Calculated properties

Q: What does r2SCAN+rVV10 give for the calcium magnesium chloride CaMgCl4 (P2/m, no. 10)?
A: The density is 2.30 g/cc, the energy above the lowest-energy combination of other phases is 38 meV/atom and the cohesive energy (E_coh) is 4.03 eV atom⁻¹.

Q: What does r²SCAN give for the gadolinium nickel antimonide GdNiSb2 (P4/nmm, no. 129)?
A: The density is 8.44 g/cc, the energy above the lowest-energy combination of other phases is 54 meV/atom, the cohesive energy (E_coh) is 4.19 eV atom⁻¹ and the density of states at the Fermi level is 0.55 per eV per atom.

Q: What does PBE give for Cs2Pt (caesium platinide) (P63/mmc, no. 194)?
A: The density is 6.33 g/cc, the energy above the lowest-energy combination of other phases is 58 meV/atom and the cohesive energy (E_coh) is 2.31 eV atom⁻¹.

Q: What does r²SCAN give for Zr2CSb2 (R-3m, no. 166)?
A: The density is 6.54 g/cc, the cohesive energy (E_coh) is 5.50 eV atom⁻¹ and the density of states at the Fermi level is 0.284 per eV per atom.

Q: What does r²SCAN give for AgS (Fm-3m)?
A: The density is 6.42 g/cc, the cohesive energy (E_coh) is 2.92 eV atom⁻¹ and the density of states at the Fermi level is 0.53 per eV per atom.

Q: What does r2SCAN+rVV10 give for the barium gallium lead hydride BaGaPbH (P3m1, no. 156)?
A: The density is 7.00 g/cc, the energy above the lowest-energy combination of other phases is 24 meV/atom, the cohesive energy (E_coh) is 3.25 eV atom⁻¹ and the density of states at the Fermi level is 0.00 per eV per atom.

When CsBaBr3 (phase not stated) is measured, the density is 3.8 g/cm³ (single crystal, Eu-doped).
Q: What does r2SCAN+rVV10 give for the cesium barium bromide CsBaBr3 (Pnma, no. 62)?
A: The density is 3.85 g/cc, the energy above the lowest-energy combination of other phases is 69 meV/atom and the cohesive energy (E_coh) is 3.78 eV atom⁻¹.

Task: estimate the r2SCAN+rVV10 result for the rubidium iodide RbI2 (P21/c, no. 14).
Answer: density 3.83 g/cc, energy above the lowest-energy combination of other phases 36 meV/atom and cohesive energy (E_coh) 2.38 eV atom⁻¹

As measured, LaTe3 (Cmcm) has a density of 6.88 g/cm³ (orthorhombic (pseudotetragonal)).
Q: What does vdW-DF3-opt2 give for LaTe3 (Cmcm)?
A: The density is 6.79 g/cc, the energy above the lowest-energy combination of other phases is -7 meV/atom and the density of states at the Fermi level is 0.26 per eV per atom.

Q: What does BEEF-vdW give for La2TbAl6 (P6/mmm)?
A: The density is 4.75 g/cc and the density of states at the Fermi level is 0.42 per eV per atom.

Q: What does r²SCAN give for YSc(PO4)2 (I-4m2, no. 119)?
A: The density is 3.98 g/cc, the energy above the lowest-energy combination of other phases is 21 meV/atom and the cohesive energy (E_coh) is 6.35 eV atom⁻¹.

Task: estimate the r2SCAN+rVV10 result for LaMgSb2 (P4/nmm).
Answer: density 6.06 g/cc, energy above the lowest-energy combination of other phases 62 meV/atom, cohesive energy (E_coh) 3.82 eV atom⁻¹ and density of states at the Fermi level 0.38 per eV per atom

Task: estimate the r²SCAN result for the scandium palladium silicide Sc2PdSi (Pmmn, no. 59).
Answer: density 5.01 g/cc, energy above the lowest-energy combination of other phases 33 meV/atom, cohesive energy (E_coh) 5.07 eV atom⁻¹ and density of states at the Fermi level 0.46 per eV per atom

Task: estimate the r2SCAN+rVV10 result for the holmium indium chloride HoInCl6 (C2, no. 5).
Answer: density 3.68 g/cc and energy above the lowest-energy combination of other phases 15 meV/atom

Measurements on YCl3 (C2/m) find a density of 2.61 g/cm³ (monoclinic, 298 K, X-ray density).
Q: What does r2SCAN+D4 give for YCl3 (yttrium trichloride) (C2/m, no. 12)?
A: The density is 2.63 g/cc and the energy above the lowest-energy combination of other phases is -831 meV/atom.

Task: estimate the r2SCAN+rVV10 result for the Ti-Os-Au compound Ti2OsAu2 (I4/mmm, no. 139).
Answer: density 14.40 g/cc, energy above the lowest-energy combination of other phases 107 meV/atom, cohesive energy (E_coh) 5.72 eV atom⁻¹ and density of states at the Fermi level 0.53 per eV per atom

Q: What does r²SCAN give for the thorium iron hydride ThFeH6 (R-3m, no. 166)?
A: The density is 7.88 g/cc and the cohesive energy (E_coh) is 3.50 eV atom⁻¹.

Experimentally, LiCN (Pnma) has a density of 1.0755 g/cm³ (orthorhombic).
Q: What does r2SCAN+rVV10 give for LiCN (lithium cyanide) (Pnma, no. 62)?
A: The density is 1.17 g/cc, the energy above the lowest-energy combination of other phases is 324 meV/atom and the cohesive energy (E_coh) is 5.03 eV atom⁻¹.

Task: estimate the r²SCAN result for the magnesium copper antimonide Mg4Cu3Sb4 (P-43m, no. 215).
Answer: density 5.60 g/cc, cohesive energy (E_coh) 2.95 eV atom⁻¹ and density of states at the Fermi level 0.197 per eV per atom

Task: estimate the r2SCAN+rVV10 result for MgAl2S4 (magnesium thioaluminate) (Fd-3m, no. 227).
Answer: density 2.62 g/cc, energy above the lowest-energy combination of other phases 17 meV/atom and cohesive energy (E_coh) 4.48 eV atom⁻¹

Task: estimate the r2SCAN+rVV10 result for the cesium lead oxide Cs6Pb2O5 (C2/m, no. 12).
Answer: density 5.72 g/cc, energy above the lowest-energy combination of other phases 34 meV/atom and cohesive energy (E_coh) 3.30 eV atom⁻¹

Task: estimate the r²SCAN result for the Hf-Pt-Al compound HfPtAl (P-62m, no. 189).
Answer: density 12.75 g/cc, energy above the lowest-energy combination of other phases 8 meV/atom, cohesive energy (E_coh) 6.32 eV atom⁻¹ and density of states at the Fermi level 0.66 per eV per atom

Task: estimate the r2SCAN+rVV10 result for the barium indium telluride BaIn2Te4 (Cccm, no. 66).
Answer: density 5.51 g/cc, energy above the lowest-energy combination of other phases -57 meV/atom and cohesive energy (E_coh) 3.46 eV atom⁻¹

Q: What does r²SCAN give for the osmium platinum boride OsPt3B (P-3m1, no. 164)?
A: The density is 19.57 g/cc, the cohesive energy (E_coh) is 6.36 eV atom⁻¹ and the density of states at the Fermi level is 1.188 per eV per atom.

Task: estimate the r2SCAN+D4 result for WOS2 (Pmn21, no. 31).
Answer: density 6.46 g/cc and energy above the lowest-energy combination of other phases 484 meV/atom

Measurements on Na2Ge4O9 (P63/m) find a density of 4.41 g/cm³ (single crystal, 300 K).
Q: What does r²SCAN give for Na2Ge4O9 (C2)?
A: The density is 4.51 g/cc, the energy above the lowest-energy combination of other phases is 51 meV/atom and the cohesive energy (E_coh) is 4.73 eV atom⁻¹.

Task: estimate the rev-vdW-DF2 result for Tl2SrXeS2 (P-3m1, no. 164).
Answer: density 5.49 g/cc and energy above the lowest-energy combination of other phases 9 meV/atom

Experiment gives Rh2O3 (Pbcn) a density of 8.28 g/cm³ (high-pressure orthorhombic, directly measured density).
Q: What does r²SCAN give for dirhodium trioxide(II)?
A: The density is 8.31 g/cc, the energy above the lowest-energy combination of other phases is -33 meV/atom and the cohesive energy (E_coh) is 4.77 eV atom⁻¹.

Q: What does r2SCAN+rVV10 give for the lithium aluminum titanium oxide LiAlTiO4 (P4122, no. 91)?
A: The density is 3.58 g/cc, the energy above the lowest-energy combination of other phases is 39 meV/atom and the cohesive energy (E_coh) is 6.24 eV atom⁻¹.

Task: estimate the r²SCAN result for BaZrF6 (R-3).
Answer: density 4.78 g/cc and cohesive energy (E_coh) 5.76 eV atom⁻¹

Q: What does r²SCAN give for Li2(OH)I (Pnma, no. 62)?
A: The density is 2.74 g/cc, the energy above the lowest-energy combination of other phases is -5 meV/atom and the cohesive energy (E_coh) is 3.48 eV atom⁻¹.

Task: estimate the r2SCAN+rVV10 result for the zirconium tantalum sulfide ZrTaS4 (P2/m, no. 10).
Answer: density 5.29 g/cc, energy above the lowest-energy combination of other phases 42 meV/atom, cohesive energy (E_coh) 5.90 eV atom⁻¹ and density of states at the Fermi level 0.36 per eV per atom